Computed values

Q: What does r2SCAN+rVV10 give for a film of VNi3 (001) on cubic BN (110)?
A: The minimum distance across the interface d_min is 1.90 angstrom and the interface dipole is -0.32 eV.